First-principles data

crystal	space group	system	functional	remark	relaxed W_sep (total for the two surfaces) [J m⁻²]
Cu	Fm-3m, No. 225	decohesion at a (100) layer of beryllium atoms substituting for copper, Γ_Be = 3.92 nm⁻² (1 per 4 primitive 2D cells), cell charge q = 0, cleaved between atomic planes spaced by 1.79 Å	PBEsol on rescaled r²SCAN geometries	not checked against measurements	3.69